| compound | symmetry | system | theory | remark | result |
|---|---|---|---|---|---|
| β-Si3N4 | P63/m | Si on N's site, on the N site with 3 Si neighbours at a mean 1.73 Å, net spin 1 μB at charge +2 and 0 μB at charge +1 | r²SCAN | one charge would lose its carrier to a band; such barriers missed their lab check, and real ones can be far lower | classical h⁺ capture barrier (CCD curve crossing, q_initial = +1) 0.32 eV |
| dissociation of SiCl₂N(C(CH₃)(NCH₃))(CH₃)* into Me-amd* and SiCl₂* on Ru/Si-terminated RuSi(110) (CsCl structure) | - | Me-amd: N,N'-dimethylacetamidinate | RPBE//rev-vdW-DF2 | - | transition-state energy relative to the adsorbed reactant 0.50 eV |
| monoclinic HfO₂ | P2₁/c, No. 14 | interstitial hafnium, total magnetic moment 1 μB for q = +1 and 0 μB for q = 0, metastable configuration at q = +1 | HISS | - | total mass-weighted distortion ΔQ (+1/0) 3.28 amu^½ Å; largest single-atom relaxation between charge states +1 and 0 0.15 Å |
| amorphous InGaZnO4 of low density (5.24 g/cm³) | - | O atom (bonded to 1 Ga and 2 Zn; 3.31 Å from the defect) at an O vacancy (charge +2; the missing O was bonded to 1 In and 2 Zn; nearest metals Zn at 2.2 Å, In at 2.4 Å, Zn at 3.0 Å, Ga at 3.1 Å and Ga at 3.2 Å) | HSE06 on r²SCAN geometries | such values missed their lab check; a learned potential made the glass | C_Q(¹⁷O) 5.77 MHz |
| splitting of chemisorbed HCl into chlorine and hydrogen adatoms on Mo(110) pre-covered by chlorine at 8.9 atoms/nm² | - | surface cell area 1.12 nm² | optB88-vdW//rev-vdW-DF2 | the same calculation in rev-vdW-DF2 missed its lab check on clean surfaces' barriers; the barrier may be too high, as the path starts above the reactants' lowest state; the layer rearranges into a higher form than its reference, and a lower one may exist | transition-state energy relative to the adsorbed reactant 0.85 eV; transition-state energy relative to the gas-phase reactant 0.61 eV |
| Cl/Si(001)-(2×1), Cl-covered everywhere but the reaction site | - | reaction SiH2Cl2(g) → SiH2Cl* + Cl* (dissociative adsorption) at the two atoms of one dimer (bare Si and bare Si), 2.36 nm² surface cell | HSE06-D3(BJ)//r²SCAN+rVV10 with a CCSD(T) cluster correction | r2SCAN+rVV10 missed its lab check on barriers | activation energy with respect to the adsorbed reactant 0.24 eV; energy of the transition state above the separated reactants -0.43 eV; reverse barrier 1.88 eV; effective energy barrier (largest climb from any state to any later state on the path) 0.24 eV |
| the gas-phase dissociative ionization e⁻ + AlBr3(NHMe2) → AlBr3⁺ + HNMe2 + 2 e⁻ | - | - | CCSD(T)//ωB97X-D3(BJ) | not checked against measurements | thermodynamic threshold (T = 0 K) 12.41 eV |
| beta-Ga2O3 | C2/m | Li on Ga's site next to N on O's site, in its lowest form at each charge | DD-r²SCAN | not checked against measurements | (2+/3+) charge transition level above the VBM 2.32 eV; ∂(ε(+3/+2) − E_VBM)/∂P -25 meV/GPa; rate of change with pressure of E_C − E_T for the (+3/+2) level 70 meV/GPa |
| C | Fd-3m, No. 227 | substitutional gadolinium atom | r²SCAN | - | minimum Gd–C interatomic distance in charge state +2 1.94 Å; displacement of Gd from the lattice site in charge state +2 0.33 Å; minimum Gd–C interatomic distance in charge state 0 1.95 Å; displacement of Gd from the lattice site in charge state 0 0.30 Å; minimum Gd–C interatomic distance in charge state -1 1.97 Å; displacement of Gd from the lattice site in charge state -1 0.10 Å |
| co-substituted orthorhombic HfO₂ (space group Pbcn, No. 60) with 3.12% Al occupancy of the cation sites and 1.56% F occupancy of the anion sites | - | relaxed lattice parameters and positions (zero stress), one Hf₃₁AlO₆₃F SQS, no configurational averaging | r²SCAN | not checked against measurements | ΔE vs. Pca2_1 9.7 meV per formula unit |
| gaseous SiMe2Br | - | name: bromodimethylsilicon | binary-encounter-Bethe (BEB) theory on Hartree-Fock orbitals with an ωB97M-V threshold | not checked against measurements | electron-impact total ionization cross section (TICS) at 8 eV 0.0568 Å²; electron-impact total ionization cross section (TICS) at 10 eV 0.407 Å²; electron-impact total ionization cross section (TICS) at 12 eV 0.920 Å²; electron-impact total ionization cross section (TICS) at 15 eV 2.46 Å²; electron-impact total ionization cross section (TICS) at 20 eV 5.63 Å²; electron-impact total ionization cross section (TICS) at 30 eV 9.78 Å² |
| α-Al₂O₃ | - | interstitial oxygen, net magnetization 2 μB (q = +2), 1 μB (q = +1) | DD-r²SCAN | the same atoms are lower as another defect; the spin is unsure; the carrier changes its orbital on the way; from an extrapolated curve; such barriers missed their lab check, and real ones can be far lower | classical h⁺ capture barrier (CCD curve crossing, q_initial = +1) 0.06 eV |
| pair of neutral Sc and Hg atoms in vacuum | - | lowest electronic state found, unrestricted calculation | scalar-relativistic PBE0 | unlike r2SCAN's | difference between the numbers of majority- and minority-spin electrons at 2.6 Å 1 |
| dissociation of adsorbed SiH₄ into SiH₃* and H* on Si-terminated Mo₅Si₃(110) | - | - | RPBE//rev-vdW-DF2 | it probably has a faster way to split; only an estimate, as no saddle converged | transition-state energy relative to the adsorbed reactant 0.22 eV; transition-state energy relative to the gas-phase reactant -0.29 eV |
| dissociation of adsorbed C₂H₅ into C₂H₄* and H* on Al-terminated Al₃Ti(110) | - | - | r²SCAN+rVV10//rev-vdW-DF2 | not checked against measurements | reaction energy for separately adsorbed reactants and products 0.55 eV |
| the reaction CCCCC* → CCC* + C2* on Si-terminated PtSi(011) (axes b < a < c) | - | - | harmonic transition-state theory on rev-vdW-DF2 | this method missed its lab check on barriers; a much lower path may exist | log10 of the forward rate constant in s⁻¹ at 200 °C -14.5; log10 of the forward rate constant in s⁻¹ at 300 °C -9.8; log10 of the forward rate constant in s⁻¹ at 400 °C -6.4 |
| SF₄ adsorbate on the clean (111) surface of iridium | - | not dissociated, surface concentration 0.98E14 cm-2 | r²SCAN+rVV10 | at best metastable, as a reacted form is lower in r2SCAN+rVV10 | E_def,surf 0.27 eV; adsorbate strain energy (distortion/interaction analysis) 0.07 eV; interaction energy of the deformed adsorbate and surface -1.27 eV; E_c^nl contribution to E_ads -0.39 eV; adsorption ΔZPE 0.03 eV; highest harmonic vibrational frequency of the adsorbate 804 cm^-1 |
| the aqueous conversion of [Fe(C5H7O2)(H2O)4]⁺ (octahedral, quintet, ligand bound by 2 carbonyl O) to [Fe(C5H7O2)(H2O)3]⁺ (trigonal bipyramidal, quintet, ligand bound by 2 carbonyl O) | - | balanced by liquid water; ligand, in any protonation state: acetylacetonate | LC-ωPBE-D3(BJ)/SMD//B3LYP-D4 with no outer waters | not checked against measurements | standard ΔG at 25 °C 8.6 kJ/mol |
| rhombohedral YOF | R-3m | Mg on Y's site, with the pure elements as reservoirs | r²SCAN with HSE06 band edges | not checked against measurements | E_form (E_F at midgap) 3.98 eV; most stable charge state with the Fermi level at midgap -1 e |
| MoPt | Pmma, No. 51 | crystal structure from r2SCAN, cell edges b, a, c in order of increasing length | HSE06 + Boltzmann transport with a constant mean free path | the same calculation in r2SCAN missed its lab check; so anisotropic that a polycrystal's value can lie far from the mean | effective carrier density derived from the magnitude of the averaged Hall coefficient at 295 K 2.63 ×10²² cm⁻³; μ_Hall/ℓ (T = 295 K, MFP ℓ in nm) 2.14 cm2/V·s |
| [Hf(O₂)(OH)₄(H₂O)]²⁻(aq) | - | distorted pentagonal bipyramidal, singlet, ligand bound by 2 O; ligand, in any protonation state: peroxide | B3LYP-D4/C-PCM with no outer waters | - | max. harmonic vib. freq. 3831 cm^-1 |
| gas-phase reaction RuI₂(CO)₄⁻ (weakly bound complex) → RuI₂(CO)₃⁻ + CO | - | - | ωB97M-V//ωB97X-D3(BJ) | not checked against measurements | dissociation energy D_0 0.11 eV |
| pair of neutral Kr and Pb atoms in vacuum | - | most stable electronic state found, E = 0 for the dissociated atoms | scalar-relativistic Hartree-Fock | not checked against measurements | interatomic potential at 0.35 Å 10094.1 eV; interatomic potential at 0.4 Å 6981.2 eV; interatomic potential at 0.45 Å 4920.6 eV; interatomic potential at 0.5 Å 3508.7 eV; interatomic potential at 0.6 Å 1912.0 eV; interatomic potential at 0.7 Å 1127.5 eV |
| pair of neutral I and Xe atoms in vacuum | - | lowest-lying state found, central collision (b = 0), energy in the centre-of-mass frame | scalar-relativistic Hartree-Fock | not checked against measurements | classical turning point at 1000 eV 0.758 Å; classical turning point at 3000 eV 0.540 Å |
| SiCl₄ adsorbate on the clean (100) surface of copper | - | not dissociated, surface concentration 0.99E14 cm-2 | r²SCAN+rVV10 | at best metastable, as a reacted form is lower in r2SCAN+rVV10 | closest nonbonded contact between adsorbate Cl and surface Cu 3.08 Å; largest change in Si–Cl bond distance upon adsorption 0.006 Å |
| gas-phase reaction La(iPr-fmd)3 + H2O → La(OH)(iPr-fmd)2 + HiPr-fmd | - | iPr-fmd: N,N'-diisopropylformamidinato | PBE0-D3(BJ) | not checked against measurements; the saddle lies below the separated products; the reactants first form a complex; the barrier from the reactants' complex may be much higher | H_TS − ΣH(separated reactants) at 298 K, one step -59.6 kJ/mol; ΔS‡ (298 K, 1 bar), one step, relative to separated reactants -161 J/(mol K) |
| gaseous In(NMe3) | - | name: (trimethylamine)indium | B2GP-PLYP-D3(BJ)//ωB97X-D3(BJ) | not checked against measurements; more diffuse functions might bind the anion more; the ion is at best metastable | vertical photodetachment energy of the anion -0.01 eV |
| hafnon (HfSiO₄) | - | substitutional fluorine on the oxygen site, charge 0, spin 1/2, about Cs symmetry, nucleus: O with 1 Si at 1.61 Å and 2 Hf at 2.17 Å, 1.61 Å from the atom with the most spin | HSE | this charge is never the stable one; the sign means little, as η is near 1 | e²qQ/h for ¹⁷O 2.73 MHz; quadrupole asymmetry parameter 0.94 |
| gas-phase ion-pair formation e⁻ + GaMe2(AsH3) → GaMe(AsH3)⁺ + CH3⁻ + e⁻ | - | - | B2GP-PLYP-D3(BJ)//ωB97X-D3(BJ) | not checked against measurements | thermodynamic threshold (T = 0 K) 8.51 eV |
| amorphous SiO₂ with 1.4 × 10¹⁴ free OH groups/cm² | - | etch step (*O)2SiF2 + HF(g) → (*O)SiF3 + *OH (HF breaking the Si-O back bond; once the site has reacted with 1 HF), Si site with initial bond lengths Si-F 1.58, 1.58 Å and Si-O 1.59, 1.60 Å, breaking the 1.60 Å bond, 1.45 nm² cell | r²SCAN+rVV10 | not checked against measurements; one patch of a glass that a learned potential made; one site of one small amorphous model; the surface is metastable, as it has a lower form | ΔE_ads prior to reaction (< 0 when bound) -0.53 eV; reaction energy ΔE_r (product relative to isolated reactants) -0.42 eV; net energy change from non-interacting reactants to product at the preferred site among those tested -0.57 eV |
| rearranged form of bare C54-TiSi2(001), after adsorbing 7.7 H per nm² | - | 1.57 nm² surface cell | r²SCAN+rVV10 | a rebuilt layer, which a real surface needn't reach | mean QTAIM (Bader) atomic charge in the starting surface, surface Si subsequently bonded to 1 added H -0.64 e; ⟨q_Bader⟩ after modification, surface Si coordinated by 1 added H -0.03 e; mean length of the intact back bonds to Si, Ti before the modification (surface Si bonded to 1 H of the added atoms) 2.603 Å; mean length of the intact back bonds to Si, Ti after the modification (surface Si bonded to 1 H of the added atoms) 2.651 Å |
| clean Ru(0001) | - | reaction [C5H7O2]* + RuCpEt(CO)2 → [C5H7O2]Ru(C5H5)Et(CO)* + CO (RuCpEt(CO)2 = dicarbonyl(cyclopentadienyl)(ethyl)ruthenium) at a full inhibitor layer of acetylacetone (enol) (bound by Hacac → C5H7O2* + ½ H2; 2.5 per nm²), less one molecule per cell,, 1.57 nm² supercell | r²SCAN+rVV10 | not checked against measurements | reaction energy from the separated reactants to the separated products 0.76 eV |